Calculated properties

According to DFT-PBEsol, Sc$_8$PTe$_3$S$_3$ in R-3m has an average DOS within approximately ±0.4 eV of the Fermi level of 0.508 states/eV per atom.
At the DFT (r2SCAN) level, a (11-20)-oriented surface of MgCdSe$_2$ in R-3m (3.9 Å film) shows a CBM depth below vacuum of 3.92 eV.
According to MS0, Au$_\text{Cu}$ in YNi$_3$Cu$_2$ in P6/mmm (1 in 12) (remark: doubtful: it includes the strain energy of another functional's geometry) has a substitution energy of -0.31 eV.
At the hybrid DFT (HSE06) level, a (100)-oriented surface of La$_2$Sc$_2$Sb$_2$P in I4/mmm (9.6 Å film) (remark: doubtful: it includes the strain energy of another functional's geometry) shows a surface energy σ of 0.79 J/m2.
At the TASK level, neutral Va$_\text{Se}$ in a sheet of Hf$_5$S$_8$Se$_2$ (30-atom cell) (remark: doubtful) shows a work function φ of 4.51 eV.
According to r2SCAN+rVV10, Sn$_\text{Hf}$ (6-fold site) in HfGeSiN$_4$ in Cm (1 in 4) (remark: doubtful: it includes the strain energy of another functional's geometry) has a substitution energy of 4.23 eV.
According to hybrid DFT (HSE06), a (0001) slab of V$_2$Ru (about 13 Å thick ({111} on the underlying cubic axes), with Cr for the outermost V) has a calculated electronic band gap of 0.00 eV.
According to DFT-PBEsol, La$_3$Au$_3$As$_2$PH$_3$ in R3 has an isotropic aggregate V$_S$ of 2.307 km s⁻¹ and a Debye temperature from elastic wave velocities of 293.1 K.
According to hybrid DFT (HSE06), Co$_\text{Ir}$ in rutile-type iridium oxide (6.25% Co) has an average DOS within approximately ±0.4 eV of the Fermi level of 0.354 states/eV per atom.
At the MS-B86bl level, Hf substituting for Ta (site 2 of 4) in Ta2NbCN2 in Cm (1 in 12) shows an average DOS within approximately ±0.4 eV of the Fermi level of 0.419 states/eV per atom.
At the DFT-PBEsol level, Bi$_\text{Ti}$ (site 2 of 3) in Ti$_2$CrN$_3$ in C2/m (25% Bi) shows an average DOS within approximately ±0.4 eV of the Fermi level of 0.461 states/eV per atom, a spin polarization near the Fermi level of 9.50 %, a net μ$_{spin}$ per cell of 3.22 μB and a highest spin moment of any atom of 1.682 μB.
At the DFT-PBEsol level, Ag substituting for Zn (site 1 of 3) in MgLa2Pt3Zn4 in C222 (1 in 12) shows an average DOS within approximately ±0.4 eV of the Fermi level of 0.503 states/eV per atom.
According to r2SCAN-L, BaSrLa2Ni2O8 in Amm2 has a calculated electronic band gap of 0.00 eV.
At the SOGGA level, In$_2$AlN$_2$As in Imm2 shows a calculated electronic band gap of 0.00 eV.
According to DFT (r2SCAN), Sr2SiGeH12 in R-3m (remark: doubtful) has a hole effective mass m$_h$* harmonically averaged over directions of 0.773 m_e.
At the DFT (LDA) level, Cu$_\text{Si}$ in CaF2-type nickel disilicide (1 in 32) (remark: doubtful: it includes the strain energy of another functional's geometry) shows a substitution energy of -0.57 eV.
According to DFT (r2SCAN), neutral Va$_\text{N}$ (site 3 of 6) in ScIn$_3$Ga$_2$N$_6$ in P3m1 (36-atom cell) (remark: doubtful: the moment doesn't fit the electron count, so bands are partly filled on this k-mesh) has a net μ$_{spin}$ per cell of 0.875 μB and a highest spin moment of any atom of 0.076 μB.
According to optB88-vdW, neutral Va$_\text{Se}$ (next to 2 Hf and 1 Zr) in HfZr$_2$TaSe$_8$ in P2/m (24-atom cell) has an average DOS within approximately ±0.4 eV of the Fermi level of 0.504 states/eV per atom.
At the hybrid DFT (HSE06) level, a free-standing 2D crystal of ScBiTe$_3$ (remark: doubtful) shows a valence band maximum below the vacuum level of 6.41 eV.
According to rMS-RPBEl, Mg2Sc2Au2AgZn in P-4m2 has an average DOS within approximately ±0.4 eV of the Fermi level of 0.497 states/eV per atom.
At the PET-OMat-S (machine-learned potential) level, a neutral Ge vacancy in Co2Al2Ge in P-3m1 (30-atom cell, from the pure elements) shows a formation energy of 3.12 eV.
At the DFT-PBEsol level, a (100)-oriented surface of SrNiSi$_3$ in I4mm (6.2 Å film) (remark: doubtful) shows an average DOS within approximately ±0.2 eV of the Fermi level of 0.596 states/eV per atom.
According to hybrid DFT (HSE06), Zr$_2$Sn in Pnma has a calculated electronic band gap of 0.00 eV.
At the hybrid DFT (HSE06) level, Sc$_3$Pd$_2$Al$_2$Ga$_2$ in Pm shows a calculated electronic band gap of 0.00 eV.
According to hybrid DFT (HSE06), Y substituting for Sc (site 2 of 2) in cubic Sc2O3 in Ia-3 (1 in 16) has a calculated maximum gap around the Fermi energy of 5.748 eV and a calculated E$_{LUMO}$ − E$_{HOMO}$ of 5.748 eV. As measured, undoped Sc2O3 (Ia-3) has a band gap of 6.0 eV (approximate).
According to DFT-PBEsol, a (110)-oriented surface of RuNbO$_4$ in I4$_1$md (4.8 Å film) has a magnetization M of 0.16 μB/atom.
According to hybrid DFT (HSE06), Y$_2$SbTe in R-3m has a calculated electronic band gap of 0.00 eV.
At the vdW-DF2 level, a neutral Mo-on-Se antisite (site 4 of 4) in TaNb2MoSe8 in Pmm2 (24-atom cell, from the pure elements) (remark: doubtful: it includes the strain energy of another functional's geometry) shows a formation energy of 2.89 eV.
At the hybrid DFT (HSE06) level, a sheet of GaAl3N3Sb in P3m1 (1 layer) shows a calculated electronic band gap of 0.00 eV.
According to DFT-PBEsol, MnFeSi in P-62m has an average DOS within approximately ±0.2 eV of the Fermi level of 0.700 states/eV per atom, a spin polarization near the Fermi level of 36.89 %, a polycrystalline shear modulus in the Voigt-Reuss-Hill approximation of 82.65 GPa, a Hill-averaged Young's modulus of 217.1 GPa, an elastic modulus C$_{11}$ of 326.1 GPa and an elastic modulus C$_{12}$ of 137.7 GPa.
According to DFT (r2SCAN), HfTiAs in I4/mmm has an incompressibility of 152 GPa.
At the hybrid DFT (HSE06) level, Sn$_3$SiO$_8$ in P3 shows a calculated electronic band gap of 4.24 eV.